We ran r²SCAN with HSE06 band edges on the diamond (110)–La<sub>3</sub>In interface (remark: this method failed its lab check) and found that its barrier height Φ<sub>Bn</sub> is 4.03 eV and its barrier height Φ<sub>Bp</sub> is 1.26 eV. We ran r²SCAN with HSE06 band edges on the germanium (111)–YPd<sub>3</sub> interface (remark: this method failed its lab check) and found that its barrier height Φ<sub>Bn</sub> is 0.52 eV and its barrier height Φ<sub>Bp</sub> is 0.13 eV. We ran r²SCAN with HSE06 band edges on the SiGe (001)–molybdenum interface and found that its barrier height Φ<sub>Bn</sub> is 0.73 eV and its barrier height Φ<sub>Bp</sub> is 0.31 eV. When a film of hexagonal yttrium diboride (11-20) on monoclinic lanthanum disilicate (011) is calculated with r²SCAN+rVV10 with HSE06 band edges (remark: this method failed a lab check: a barrier's change between two metals on one substrate), the barrier height Φ<sub>Bn</sub> is 2.98 eV and the barrier height Φ<sub>Bp</sub> is 3.97 eV. When the O-terminated diamond (001)–gold interface is calculated with r²SCAN with HSE06 band edges (remark: this method failed its lab check), the barrier height Φ<sub>Bn</sub> is 2.44 eV and the barrier height Φ<sub>Bp</sub> is 2.86 eV. We ran r²SCAN with hybrid band edges on Hf<sub>0.9</sub>Nd<sub>0.1</sub>O<sub>1.95</sub>/gallium nitride (remark: a learned potential made the glass; this method failed a lab check: barrier for electrons; 4f levels left out) and found that its conduction band offset (CBO, barrier for electrons) is 1.837 eV. We ran r²SCAN+rVV10 with HSE06 band edges on a film of body-centered cubic tungsten (110) on cubic strontium titanate (110) (remark: this method failed a lab check: a barrier's change between two metals on one substrate) and found that its barrier height Φ<sub>Bn</sub> is 0.14 eV and its barrier height Φ<sub>Bp</sub> is 3.20 eV. We ran r²SCAN+rVV10 with HSE06 band edges on a film of cubic nickel monoaluminide (110) on rhombohedral magnesium cyanamide (11-20) (remark: this method failed a lab check: a barrier's change between two metals on one substrate) and found that its barrier height Φ<sub>Bn</sub> is 2.68 eV and its barrier height Φ<sub>Bp</sub> is 2.35 eV. We ran r²SCAN+rVV10 with HSE06 band edges on Cmcm LaRh(010) on R-3c Al2O3(0001) (remark: this method failed a lab check: a barrier's change between two metals on one substrate) and found that its barrier height Φ<sub>Bn</sub> is 3.53 eV and its barrier height Φ<sub>Bp</sub> is 4.67 eV. When Ni5Ga3 on β-Ga2O3(010) is calculated with r²SCAN with HSE06 band edges (remark: this method failed its lab check), the barrier height Φ<sub>Bn</sub> is 0.91 eV and the barrier height Φ<sub>Bp</sub> is 3.27 eV. When Y<sub>0.6</sub>Si<sub>0.4</sub>O<sub>1.24</sub>N<sub>0.31</sub>/4H-SiC is calculated with r²SCAN with hybrid band edges (remark: a learned potential made the glass; this method failed a lab check: barrier for electrons), the conduction band offset (CBO, barrier for electrons) is 1.00 eV. We ran r²SCAN+rVV10 with HSE06 band edges on monolayer WSSe (S side down)/antimony (01-12) (remark: this method failed a lab check: a barrier's change between two contacts, against spectra) and found that its barrier height Φ<sub>Bn</sub> is 0.369 eV and its barrier height Φ<sub>Bp</sub> is 1.561 eV.